γ-CuI in F-43m, #216 by GGA-PBE => a 6.071 Å, density 5.654 g/cc, mean nearest-neighbour distance 2.629 Å [measured: a = 6.05 Å, density 5.63 g/cm³ (marshite)]
NbTa5N6 in R3, #146, 12 GPa by WC => theoretical VBM–CBM gap 0.00 eV